| Crystal | Space group | System | Functional | Remark | Result |
|---|---|---|---|---|---|
| Zn₆S₃Se₂Te | No. 156 | +1.5% biaxial strain in the (0001) plane, other dimensions held | SevenNet-l3i5+D3(BJ) (machine-learned potential) | without LO-TO splitting | top zone-centre optical mode 305 cm⁻¹ |
| Al₃GaP₂Bi₂ | No. 5 | - | PET-MAD-S 1.6 (machine-learned potential) | - | transverse wave speed c_T in a polycrystalline solid 2.569 km s⁻¹; Θ_D (elastic) 288.5 K |
| InGe₂NbO₈ | No. 119 | - | r2SCAN | without LO-TO splitting | top zone-centre optical mode 909 cm⁻¹ |
| MgY2Ag | P4/mmm | - | HSE06 | - | compression modulus 50 GPa |
| GaO | No. 44 | +1% uniaxial strain along [010] | vdW-DF3-opt1 | - | total energy per atom referenced to zero strain 0.188 meV/atom; applied uniaxial stress (σ > 0 for tension) 0.923 GPa |
| InAl₃P₂Sb₂ | No. 160 | +0.5% biaxial strain in the (0001) plane | r2SCAN | - | mean atomic volume 26.3 A^3/atom |
| Ti₂Os | No. 164 | - | SevenNet-l3i5 (machine-learned potential) | - | lowest ω_opt(Γ) (< 0 if imaginary) 120.4 cm⁻¹ |
| TiVBr₆ | No. 162 | on the lattice of HfVBr6 | rVV10 | - | net magnetic moment μ 0.00 μB per atom |
| HgCd₃S₃Se | No. 160 | - | PET-OMAD-S (machine-learned potential) | - | shear modulus (VRH average) 15.88 GPa; Young's modulus E in the Hill approximation 43.61 GPa; elastic stiffness constant C11 84.64 GPa; elastic stiffness constant C12 46.77 GPa; elastic stiffness constant C13 41.40 GPa; elastic stiffness constant C33 88.97 GPa |
| CdHg3STe3 | Amm2 | +1.6% biaxial strain in the (001) plane, other dimensions held | r2SCAN | - | total energy per atom referenced to zero strain 4.637 meV/atom; ⟨σ_∥⟩ (tension positive) 1.359 GPa |
| BaCo₂B₂ | No. 139 | - | r2SCAN | - | ρ_calc 6.160 g/cc; mean NN distance 2.226 Å; unit-cell edge length a 3.625 Å; cell parameter along the c axis 11.36 Å; average distance from the Co site to its 4 nearest neighbors 1.951 Å |
| CsYCdCl₆ | No. 149 | - | PBEsol | - | E_f -1.92 eV atom⁻¹ |